[DFT (PBEsol)] MoRh (space group R-3m): wavenumber of the lowest-lying optical phonon at the Brillouin zone centre (negative if imaginary) = 117.2 cm⁻¹
[DFT (PBE)] La₂O₃ (space group #191), started as P-62m: wavenumber of the lowest-lying optical phonon at the Brillouin zone centre (negative if imaginary) = 61.77 cm⁻¹, average ε∞ = 3.676; vs experiment: La2O3 (P-3m1): electronic permittivity = 4 (from refractive index squared)
[r2SCAN meta-GGA] Zn₃InAlO₆ (space group #160), -1% uniaxial strain along [0001]: wavenumber of the lowest-lying optical phonon at the Brillouin zone centre (negative if imaginary) = 54.47 cm⁻¹
[PET-OMat-S (machine-learned potential)] CoMgAl₄O₈ (space group #216): wavenumber of the lowest-lying optical phonon at the Brillouin zone centre (negative if imaginary) = 209.8 cm⁻¹
[EAM (force field)] hexagonal close-packed Ru, +0.5% biaxial strain in the (0001) plane: wavenumber of the lowest-lying optical phonon at the Brillouin zone centre (negative if imaginary) = 168.1 cm⁻¹
[DFT (PBEsol)] ZrPN₃ (space group #38): wavenumber of the lowest-lying optical phonon at the Brillouin zone centre (negative if imaginary) = 66.15 cm⁻¹
[DFT (PBEsol)] Ta2As3P (space group Cm), -2% uniaxial strain along [001]: wavenumber of the lowest-lying optical phonon at the Brillouin zone centre (negative if imaginary) = 124.6 cm⁻¹
[CHGNet 0.3.0 (machine-learned potential)] WSSe, sheet: wavenumber of the lowest-lying optical phonon at the Brillouin zone centre (negative if imaginary) = 161.8 cm⁻¹
[PET-OMAD-S (machine-learned potential)] ordered Sc₀.₈Al₀.₂N (space group #139): wavenumber of the lowest-lying optical phonon at the Brillouin zone centre (negative if imaginary) = 81.82 cm⁻¹
[PET-OMat-S (machine-learned potential)] CuTe, freestanding sheet: wavenumber of the lowest-lying optical phonon at the Brillouin zone centre (negative if imaginary) = 62.48 cm⁻¹
[PET-OMAD-S (machine-learned potential)] VTiSi₂ (space group #65): wavenumber of the lowest-lying optical phonon at the Brillouin zone centre (negative if imaginary) = 42.84 cm⁻¹
[DFT (PBEsol)] TiSi (space group #65), -3.6% uniaxial strain along [001]: wavenumber of the lowest-lying optical phonon at the Brillouin zone centre (negative if imaginary) = 153.0 cm⁻¹
[PET-OMat-S (machine-learned potential)] PbCdSSe (space group #160), at 1 GPa: wavenumber of the lowest-lying optical phonon at the Brillouin zone centre (negative if imaginary) = 60.47 cm⁻¹
[SevenNet-0 (machine-learned potential)] Zr₃Mn₃Bi₂ (space group #155): wavenumber of the lowest-lying optical phonon at the Brillouin zone centre (negative if imaginary) = 67.37 cm⁻¹
[DFT (PBEsol)] 4H-Cu (space group P63/mmc): wavenumber of the lowest-lying optical phonon at the Brillouin zone centre (negative if imaginary) = 83.93 cm⁻¹
[PET-MAD-S 1.6 (machine-learned potential)] ordered Sb₀.₅P₁.₅Ga₀.₅Al₀.₅ (space group #44): wavenumber of the lowest-lying optical phonon at the Brillouin zone centre (negative if imaginary) = 21.64 cm⁻¹